With r2SCAN+rVV10, we obtain for MAX-phase GaTi₂N a calculated density of 5.82 g/cm^3, a decomposition energy ΔE_d (compound minus competing phases) of -40 meV per atom, a cohesive energy of 5.78 eV atom⁻¹ and a D(E_F) of 0.40 per eV per atom. As measured, it has a density of 5.75 g/cm³ (theoretical density from lattice parameters).